Computed values

When FeCoPt₃Ni₄ in No. 8 is calculated with PBEsol, the bulk modulus B0 is 241 GPa.

We ran MACE-MPA-0+D3(BJ) (machine-learned potential) on neutral Sn_Zr (site 1 of 2) in Zr₂TiSn₂Se₁₀ in No. 156 (supercell size: 45 atoms, reference: pure elements) and found that its defect formation enthalpy ΔHf is 3.5 eV.

When LaAl₃Si in No. 107 is calculated with LAK, the density of electronic states g(E) within roughly 0.4 eV on either side of the Fermi level is 0.406 states/eV per atom.

We ran PBEsol on the Sn₃Ge₄C (11-20) surface in No. 156 (8.1 Å thick film) and found that its surface energy per unit area is 0.6 J/m2.

We ran r2SCAN on Ta₃Au₂ in No. 139 and found that its θD^el is 261.8 K.

When CaNiSiGe2 in I4mm is calculated with TM (remark: doubtful: it includes the strain energy of another functional's geometry), the ΔHf is -0.5 eV/atom.

We ran mBEEF on EuZn2Si2 in Fmmm and found that its density of electronic states g(E) within roughly 0.4 eV on either side of the Fermi level is 0.343 states/eV per atom, its spin polarization near the Fermi level is 52.68 % and its maximum local spin moment is 6.695 μB.

When ZrO2I2 in P-1 is calculated with HSE06+D3, the theoretical VBM–CBM gap is 3.2 eV.

When CaAuAl in P4/nmm is calculated with PET-OMAD-S (machine-learned potential), the elastic modulus C44 is 33.62 GPa, the Hill-averaged Poisson ratio is 0.314, the longitudinal wave speed cL in a polycrystal is 3.821 km/s, the vt (polycrystal) is 1.990 km/s and the θD^el is 237.6 K.

When Zn₄SnPbGe₂As₈ in No. 5 is calculated with PET-MAD-S 1.6+D3(BJ) (machine-learned potential), the V/N is 24 Å3/atom.

We ran r2SCAN-L on Ti₈Ir₂AgAu in No. 139 and found that its V/N is 16 Å3/atom.

When PuIn in No. 123 is calculated with TASK, the magnetization M is 3.0 μ_B/atom.